First-principles data

r2SCAN+rVV10 gives SrPdBi (space group Pnma) a computed band gap of 0.00 eV. HSE06 gives BeB2O4 (space group R-3) a computed band gap of 9.61 eV. DD-RSH-CAM with spin-orbit coupling predicts that kesterite silver zinc tin sulfide has a computed band gap of 2.11 eV. r2SCAN+rVV10 gives Ir2TlP2 (space group I4/mmm) a computed band gap of 0.00 eV. r2SCAN predicts that ordered Hf0.5Zr0.5O (space group P321) has a computed band gap of 0.00 eV. HSE06 predicts that BaCN2 (space group I4/mcm) has a computed band gap of 3.86 eV. rev-vdW-DF2 predicts that Ti2CCl2 (space group R-3m) has a computed band gap of 0.00 eV. DD-r2SCANH with spin-orbit coupling predicts that RbAlMo2O8 (space group C2/m) has a computed band gap of 7.36 eV.